DFT results

r2SCAN+rVV10//rev-vdW-DF2 predicts that HI adsorbate on Al/Cu-terminated θ-phase CuAl2(101) (remark: the same calculation in rev-vdW-DF2 missed its lab check; some starts fell apart, so it may be short-lived) has an adsorption energy (negative values indicate binding) of -0.29 eV.
rev-vdW-DF2 predicts that the reaction Al(C2H5)2Cl* → Al(C2H5)Cl* + C2H5* on Al-terminated Ni2Al3(10-11) (remark: this method puts whole depositions too far uphill) has a surface reaction energy ΔE, each adsorbate in its own cell of -0.35 eV.
LDA gives Pca2₁ HfO2 with Y on 6.25% and Ta on 6.25% of the cation sites (uniform cation-plane-crossing switching path through Pbcm (oxygen crosses), (001) film, ε_biax = +2%, one quasirandom Hf28Y2Ta2O64 cell) (remark: the same calculation in r2SCAN+rVV10 missed its lab check; real films switch at far lower fields) an intrinsic Ec from the steepest slope of the path (forward) of 16.7 MV/cm and an intrinsic Ec from the steepest slope of the path (backward) of 17.0 MV/cm.
BEEF-vdW on rev-vdW-DF2 geometries gives an ordered monolayer of the carboxylic acid C12H22O2 (R-COOH → RCOO* + ½ H2, R = undec-10-enyl) on bare W(110) surface (4.72 molecules/nm², 1 per cell) (remark: this kind of calculation missed its lab check; such changes were mostly too negative; a carboxylate has bent over, and binds through its carbon too) a work function difference (coated minus uncoated) of -0.69 eV.
transition-state theory on HSE06-D3(BJ)//r2SCAN+rVV10 predicts that the reaction SiH3CH3(g) → SiH3* + CH3* (dissociative adsorption) at the two atoms of the upper terrace's last dimer (bare Si and bare Si) on stepped silicon (001)-(2×1) surface, rebonded SB edge structure, all other surface sites capped by H (slab model with a 4.73 nm² lateral cell) (remark: r2SCAN+rVV10 missed its lab check on barriers; a bare dimer is flat rather than buckled in some state) has a log10 of the rate in s⁻¹ per unoccupied site for gas-phase reactant at 1 Torr crossing the barrier at 400 °C of -4.7, a log10 of the rate in s⁻¹ per unoccupied site for gas-phase reactant at 1 Torr crossing the barrier at 600 °C of -3.2, a log10 of the rate in s⁻¹ per unoccupied site for gas-phase reactant at 1 Torr crossing the barrier at 800 °C of -2.2, a log10 of the rate in s⁻¹ per unoccupied site for gas-phase reactant at 1 Torr crossing the barrier at 1000 °C of -1.5, a log10 of the rate coefficient in s⁻¹ for crossing the barrier out of the adsorbed state at 400 °C of 3.2 and a log10 of the rate coefficient in s⁻¹ for crossing the barrier out of the adsorbed state at 600 °C of 5.2.
r²SCAN gives the fcc Cu Σ13 (320)[001] symmetric tilt grain boundary containing Ta (solute on the most highly compressed Cu site, 0.69 nm² of boundary per solute atom) (remark: this method missed its lab check) a segregation energy relative to a substitutional site in bulk Cu (negative = favorable segregation) of 0.28 eV.
LAK with a full core hole on r2SCAN geometries gives an O atom (neighbours In at 2.12 Å (which has 4 O), In at 2.15 Å (5 O), Zn at 2.15 Å (4 O); 2.22 Å from the defect) at an O vacancy (charge +2; the missing O was bonded to 1 In, 1 Ga and 1 Zn; nearest metals In at 1.8 Å, Zn at 2.1 Å, Ga at 2.5 Å, Zn at 2.8 Å and Zn at 3.1 Å) in amorphous InGaZnO4 of low density (5.24 g/cm³) (remark: such values missed their lab check; a learned potential made the glass; includes a lasting rearrangement of the glass) an oxygen K-edge absorption threshold shift ΔE relative to the same atom in the absence of the defect of -0.86 eV and an O K-edge XAS spectral centroid relative to that of the same atom in the absence of the defect of -0.57 eV.
HSE06-D3(BJ)//r2SCAN+rVV10 gives the reaction O-H* + Ge2H6 → O-GeH3* + GeH4 (first ligand exchange; GeH3 = germyl) on hydroxylated α-Al2O3(0001), with 15.3 bridging OH per nm² (1.37 nm² cell) a calculated thin-slab Eg including surface states prior to reaction of 5.66 eV, a vacuum-aligned highest occupied eigenvalue of the initial slab of -6.32 eV, a lowest unoccupied energy level of the starting slab with respect to vacuum of -0.67 eV, a calculated thin-slab Eg including surface states after reaction and desorption of any gaseous byproduct of 5.61 eV, an energy of the slab's highest occupied state with respect to vacuum after reaction and desorption of any gaseous byproduct of -6.39 eV and an E_LUMO − E_vac of the slab after reaction, with any gaseous byproduct removed of -0.78 eV.
B3LYP-D4/C-PCM gives IM2 in aqueous HF2⁻/NH4⁺ cleavage of the Si–Ge bond of the SiGe model cluster SiH2(OH)–GeH3 (3 further explicit waters, etchant at 1 mol/L, its parts already together, associative path; at this point: with the bond broken and a new group on the center) an internuclear distance of the scissile Si–Ge bond to the leaving group of 4.323 Å, a new-bond length d(Si–F) of 1.637 Å and an angle θ between the newly formed bond and the bond to the leaving group (LG) of 98 deg.
r2SCAN ΔSCF gives an In atom (neighbours O at 2.06, 2.09, 2.16, 2.17 and 2.31 Å; nearest metal Zn at 3.04 Å) in amorphous indium zinc oxide with an atomic In:Zn ratio of 1:1 (defect-free, melt-quenched sample 5) (remark: not checked against measurements; a learned potential made the glass) an In 3d core-level binding energy shift relative to the In average in the defect-free film of -0.10 eV.
ωB97M-V/SMD//B3LYP-D4 predicts that INT2 for cleavage of the Si-N bond of the SiCN model cluster SiF3-N(CH3)SiH3 by HF plus H3O⁺ in aqueous solution (3 further explicit waters, etchant at 1 mol/L, its parts already together, associative path; at this point: adduct) has a Si-N Wiberg bond order (bond to the leaving group) of 0.47, an IAO charge on the central Si atom of 2.05 e and a partial charge on the leaving nitrogen from intrinsic atomic orbital analysis of -0.80 e.
r2SCAN+rVV10//rev-vdW-DF2 predicts that C2H4/HfN(100) with mixed Hf/N termination (remark: the same calculation in rev-vdW-DF2 missed its lab check) has an adsorption energy (negative values indicate binding) of -1.46 eV and an E_form using CH4 gas and H2 gas as references of 1.16 eV.